[HSE06] Pd13Ag3 (Amm2), neutral Pd vacancy (site 3 of 7), 32-atom cell, Pd-rich (remark: doubtful: it includes the strain energy of another functional's geometry): energy of formation = 1.24 eV
[BLYP] Ca2Ni3P4 (P-4m2), neutral Ni vacancy (site 3 of 3), 36-atom cell, from the pure elements (remark: doubtful: it includes the strain energy of another functional's geometry): energy of formation = 0.90 eV
[PBEsol] calcium platinum silicide (CaPt₄Si₂) (P4₂/mnm), V_Pt⁰, 28-atom host supercell, chemical potentials taken from the elemental phases: energy of formation = 1.74 eV
[r²SCAN] hafnium titanium carbide (HfTi₂C) (Cmmm), V_Ti⁰, 36-atom host supercell, chemical potentials taken from the elemental phases: energy of formation = 4.12 eV
[PET-OMAD-S (machine-learned potential)] hafnium titanium nitride (HfTi₂N₃) (P4/nmm), V_Hf⁰, 48-atom host supercell, chemical potentials taken from the elemental phases: energy of formation = 2.91 eV
[PBEsol] BaZnCr2O8 (R-3), neutral Cr vacancy, 36-atom cell, from the pure elements: energy of formation = 14.54 eV
[r²SCAN+rVV10] In2GaAl5N8 (Cm), neutral N vacancy (site 7 of 8), 32-atom cell, from the pure elements: energy of formation = 4.47 eV
[N12] SrLa2RuO6 (R-3), neutral La vacancy, 30-atom cell, from the pure elements (remark: doubtful: it includes the strain energy of another functional's geometry): energy of formation = 8.22 eV
[r²SCAN+SOC] ordered IrGa₀.₇₅Al₀.₂₅ (P4/mmm), Ir_Al⁰, 32-atom host supercell, chemical potentials taken from the elemental phases (remark: doubtful: it includes the strain energy of another functional's geometry): energy of formation = 3.66 eV
[LDA] Pb₆S₂SeTe₃ (C2/m), V_S⁰, 36-atom host supercell, chemical potentials taken from the elemental phases (remark: doubtful: it includes the strain energy of another functional's geometry): energy of formation = 2.42 eV
[r²SCAN] cadmium rhodium fluoride (CdRhF₆) (R3̄), Rhᵢ⁰, 32-atom host supercell, chemical potentials taken from the elemental phases: energy of formation = -0.74 eV
[r²SCAN+rVV10] Sc2N (R-3m), neutral N vacancy (site 1 of 2), 24-atom cell, N-rich: energy of formation = 5.15 eV
[PBEsol] yttrium platinum phosphide (Y₂Pt₈P) (Cm), V_Pt⁰ (site 2 of 5), 33-atom host supercell, chemical potentials taken from the elemental phases: energy of formation = 1.88 eV
[PBEsol] Mg3CdZn2Se6 (Cm), neutral Se vacancy (site 6 of 6), 36-atom cell, from the pure elements: energy of formation = 3.63 eV
[r²SCAN+rVV10] ordered PbS₀.₅Se₀.₂₅Te₀.₂₅ (Pm), V_S⁰ (site 1 of 2), 32-atom host supercell, chemical potentials taken from the elemental phases: energy of formation = 2.72 eV
[LDA] Nb-Au compound NbAu₂ (I4/mmm), V_Au⁰, 27-atom cell, Nb-rich growth conditions (remark: doubtful: it includes the strain energy of another functional's geometry): energy of formation = 2.25 eV
[MACE-MPA-0 (machine-learned potential)] lanthanum aluminum oxide (La₆Al₂O) (Fm3̄m), V_Al⁰, 36-atom host supercell, chemical potentials taken from the elemental phases: energy of formation = 1.98 eV
[TM] tantalum niobium vanadium carbide (Ta₃Nb₂VC₆) (C2/m), v_C⁰ (site 2 of 2), 36-atom host supercell, chemical potentials taken from the elemental phases (remark: doubtful: it includes the strain energy of another functional's geometry): energy of formation = 0.47 eV
[LDA] La-Ni-Cu compound LaNi₆Cu₆ (C2/m), V_Ni⁰ (10-fold site), 26-atom host supercell, chemical potentials taken from the elemental phases (remark: doubtful: it includes the strain energy of another functional's geometry): energy of formation = 1.66 eV
[PET-OMat-S+D3(BJ) (machine-learned potential)] cesium gallium selenide (CsGaSe₂) (C2), V_Cs⁰, 32-atom host supercell, chemical potentials taken from the elemental phases (remark: doubtful): energy of formation = 3.05 eV
[HSE06] CaLaSe2 (I41/amd), neutral Ca vacancy, 32-atom cell, from the pure elements (remark: doubtful: it includes the strain energy of another functional's geometry): energy of formation = 1.68 eV
[r²SCAN+rVV10] TaWSe₃Te (Imm2), Cuᵢ⁰, 24-atom host supercell, chemical potentials taken from the elemental phases: energy of formation = 0.00 eV
[rev-vdW-DF2] Mg-Y-Ag compound Mg₆YAg₄ (P6̄m2), V_Ag⁰ (9-fold site), 33-atom host supercell, chemical potentials taken from the elemental phases (remark: doubtful: it includes the strain energy of another functional's geometry): energy of formation = 0.63 eV
[r²SCAN] ordered Hf₀.₅Ti₀.₅MoN (Pm), Ti_Hf⁰, 24-atom host supercell, chemical potentials taken from the elemental phases: energy of formation = -0.28 eV
[PBEsol] RbAsO₂ (Pbcm), Liᵢ⁰, 32-atom host supercell, chemical potentials taken from the elemental phases: energy of formation = 0.89 eV
[HSE06] CaB2H8 (P42/m), neutral H interstitial, 44-atom cell, from the pure elements (remark: doubtful: it includes the strain energy of another functional's geometry): energy of formation = 3.27 eV
[LDA] ordered Ge₁.₇₅Si₀.₂₅C (P3m1), V_C⁰ (site 4 of 4), 36-atom host supercell, chemical potentials taken from the elemental phases (remark: doubtful: it includes the strain energy of another functional's geometry): energy of formation = 0.72 eV
[MACE-MPA-0 (machine-learned potential)] TiWRu3Co3 (P-4m2), neutral Co vacancy (next to 2 Co, 6 Ru, 2 Ti and 2 W), 32-atom cell, from the pure elements: energy of formation = 2.00 eV
[r²SCAN] K3Au3As2 (R-3m), neutral K vacancy (14-fold site), 32-atom cell, from the pure elements: energy of formation = 2.08 eV
[PET-OMAD-S (machine-learned potential)] VW (Pm-3m), neutral W vacancy, 32-atom cell, W-rich: energy of formation = 3.53 eV
[rMS-RPBEl] Sr3Pd4Sn7 (P-1), neutral Sn vacancy (5-fold site), 28-atom cell, from the pure elements (remark: doubtful: it includes the strain energy of another functional's geometry): energy of formation = 1.52 eV
[PBEsol] Mg-Rh-Zn compound Mg₂Rh₂Zn (P4/mbm), Mg_Zn⁰, 40-atom host supercell, chemical potentials taken from the elemental phases: energy of formation = 0.29 eV